Calculated properties

At the r²SCAN level, ScCu6Ga6 intermetallic [No. 71] shows a number of electrons in occupied 3d states per Sc atom of 2.0, a Sc 3d-band center vs. EF (occupied states) of -1.99 eV, a number of electrons in occupied 3d states per Cu atom of 9.7, a Cu 3d-band center vs. EF (occupied states) of -3.68 eV, a number of electrons in occupied 4s states per Ga atom of 1.2 and a Ga 4s-band center vs. EF (occupied states) of -6.77 eV.
According to r²SCAN, lanthanum gallium germanide (LaGa2Ge) [No. 123] has a number of electrons in occupied 5d states per La atom of 2.5, a La 5d-band center vs. EF (occupied states) of -2.76 eV, a number of electrons in occupied 4f states per La atom of 0.2, a La 4f-band center vs. EF (occupied states) of -1.42 eV, a number of electrons in occupied 4s states per Ga atom of 1.2 and a Ga 4s-band center vs. EF (occupied states) of -5.62 eV.
At the r²SCAN level, BaNbTeO6 [No. 163] shows a number of electrons in occupied 5p states per Te atom of 1.4, a Te 5p-band center vs. EF (occupied states) of -7.69 eV, a number of electrons in occupied 2p states per O atom of 4.9 and an O 2p-band center vs. EF (occupied states) of -4.86 eV.
According to r²SCAN, rubidium potassium zinc fluoride (Rb2KZnF6) [No. 87] has a number of electrons in occupied 2p states per F atom of 5.7 and a F 2p-band center vs. EF (occupied states) of -1.79 eV.
According to r²SCAN, ScHfCoCu intermetallic [No. 216] has a number of electrons in occupied 3d states per Cu atom of 9.6 and a Cu 3d-band center vs. EF (occupied states) of -3.53 eV.
At the r²SCAN+rVV10 level, Hg2GeSe [No. 31] shows a number of electrons in occupied 5d states per Hg atom of 10, a Hg 5d-band center vs. EF (occupied states) of -7.18 eV, a number of electrons in occupied 4s states per Ge atom of 1.8, a Ge 4s-band center vs. EF (occupied states) of -7.58 eV, a number of electrons in occupied 4p states per Ge atom of 2.2 and a number of electrons in occupied 4p states per Se atom of 4.3.
According to r²SCAN, ScNiRhPt [Pmmm] has a number of electrons in occupied 5d states per Pt atom of 9.0 and a Pt 5d-band center vs. EF (occupied states) of -3.55 eV.
According to r²SCAN+rVV10, barium lanthanum antimonide (BaLa2Sb2) [No. 127] has a number of electrons in occupied 5p states per Ba atom of 5.9, a Ba 5p-band center vs. EF (occupied states) of -13.94 eV, a number of electrons in occupied 5d states per La atom of 2.2, a number of electrons in occupied 4f states per La atom of 0.2, a La 4f-band center vs. EF (occupied states) of -1.59 eV and a number of electrons in occupied 5s states per Sb atom of 1.6.
At the r²SCAN+U level, uranium zirconium fluoride (UZr2F12) [No. 12] shows a number of electrons in occupied 6d states per U atom of 1.1, a uranium 6d band centre (filled states only, valence band top at zero) of -5.63 eV, a number of electrons in occupied 5f states per U atom of 2.5, a uranium 5f band centre (filled states only, valence band top at zero) of -0.88 eV, a number of electrons in occupied 4d states per Zr atom of 1.4 and a zirconium 4d band centre (filled states only, valence band top at zero) of -5.71 eV.
According to r²SCAN, Sc4Pt2In5 intermetallic [No. 10] has a number of electrons in occupied 3d states per Sc atom of 1.8, a Sc 3d-band center vs. EF (occupied states) of -2.17 eV, a number of electrons in occupied 5d states per Pt atom of 8.9, a Pt 5d-band center vs. EF (occupied states) of -3.84 eV, a number of electrons in occupied 5s states per In atom of 1.2 and an In 5s-band center vs. EF (occupied states) of -5.65 eV.
According to r²SCAN+rVV10, NiCoSe2 [P-4m2] has a number of electrons in occupied 3d states per Ni atom of 8.8, a Ni 3d-band center vs. EF (occupied states) of -2.27 eV, a number of electrons in occupied 3d states per Co atom of 7.7, a Co 3d-band center vs. EF (occupied states) of -2.99 eV, a number of electrons in occupied 4p states per Se atom of 4.5 and a Se 4p-band center vs. EF (occupied states) of -4.35 eV.
At the r²SCAN level, thallium rhenium sulfide (Tl2Re3S6) [No. 15] shows a number of electrons in occupied 6s states per Tl atom of 1.9, a thallium 6s band centre (filled states only, valence band top at zero) of -4.75 eV, a number of electrons in occupied 6p states per Tl atom of 0.9, a number of electrons in occupied 5d states per Re atom of 5.5, a rhenium 5d band centre (filled states only, valence band top at zero) of -3.48 eV and a number of electrons in occupied 3p states per S atom of 4.4.
At the r²SCAN level, Co3Ge2Si [No. 1] shows a number of electrons in occupied 3d states per Co atom of 8.1, a Co 3d-band center vs. EF (occupied states) of -1.96 eV, a number of electrons in occupied 4s states per Ge atom of 1.4, a Ge 4s-band center vs. EF (occupied states) of -9.76 eV, a number of electrons in occupied 4p states per Ge atom of 2.8 and a Ge 4p-band center vs. EF (occupied states) of -5.11 eV.
According to r²SCAN+rVV10, cesium neptunium tin selenide (Cs3Np3SnSe8) [No. 166] has a number of electrons in occupied 5p states per Cs atom of 6.0, a Cs 5p-band center vs. EF (occupied states) of -9.27 eV, a number of electrons in occupied 6d states per Np atom of 2.0, a number of electrons in occupied 5f states per Np atom of 4.1, a Np 5f-band center vs. EF (occupied states) of -0.92 eV and a number of electrons in occupied 5s states per Sn atom of 1.6.
According to r²SCAN, skutterudite nickel triphosphide has a number of electrons in occupied 3d states per Ni atom of 8.7, a Ni 3d-band center vs. EF (occupied states) of -3.40 eV, a number of electrons in occupied 3p states per P atom of 3.4 and a P 3p-band center vs. EF (occupied states) of -5.04 eV.
At the r²SCAN level, K6Na14ZnTl18 [Pm-3] shows a number of electrons in occupied 6p states per Tl atom of 2.2 and a thallium 6p band centre (filled states only, valence band top at zero) of -1.72 eV.